Computed values

Tl4CdI6 (#128)
functional: revPBE
remark: it relaxed far from the starting structure
E_f: -0.67 eV/atom

RbClO3 (#160)
functional: hybrid DFT (HSE06)
calculated direct gap Eg^dir: 7.19 eV